DFT results

Task: estimate the r²SCAN+rVV10 result for a sheet of SiS2.
Answer: ionization energy 6.80 eV

Task: estimate the r²SCAN+D3(BJ) result for NbV2S6 [Cm].
Answer: formation enthalpy -1.17 eV/atom